DFT results

We ran r2SCAN on titanium aluminum carbide 312 MAX phase (non-spin-polarized) and found that its mean atomic volume is 13 Å^3/atom.